Calculated properties

Within r2SCAN+rVV10, normal spinel Mg₂SnO₄ [Fd-3m] (partner: Ag(111)) is found to have an interfacial adhesion work W_adh with Ag(111) at the r²SCAN+rVV10 level of 1.44 J/m^2.
wurtzite-derived MgGeN₂ (partner: Ag(111), face: (1 1 0)) was studied in r2SCAN+rVV10, where its interfacial adhesion work W_adh with Ag(111) at the r²SCAN+rVV10 level equals 1.42 J/m^2, its r2SCAN+rVV10 wetting ratio with Ag(111) equals 0.60 and its excess energy per unit area of the interface with silver (111) at the r²SCAN+rVV10 level equals 2.31 J/m^2.
Within r2SCAN+rVV10, La₄Au₂O₉ [P-42₁c] (partner: Ag(111)) is found to have an interfacial adhesion work W_adh with Ag(111) at the r²SCAN+rVV10 level of 0.91 J/m^2 and a r2SCAN+rVV10 wetting ratio with Ag(111) of 0.39.
BeGeN₂ [P3m1] was studied in r2SCAN+rVV10, where its interfacial adhesion work W_adh with Ag(111) at the r²SCAN+rVV10 level equals 1.42 J/m^2, its excess energy per unit area of the interface with silver (111) at the r²SCAN+rVV10 level equals 1.62 J/m^2 and its r2SCAN+rVV10 wetting ratio with Ag(111) equals 0.60.
Within r2SCAN+rVV10, Li₄Re₂O₉ [P-3c1] (partner: Ag(111)) is found to have an interfacial adhesion work W_adh with Ag(111) at the r²SCAN+rVV10 level of 0.84 J/m^2, a r2SCAN+rVV10 wetting ratio with Ag(111) of 0.36 and an excess energy per unit area of the interface with silver (111) at the r²SCAN+rVV10 level of 0.91 J/m^2.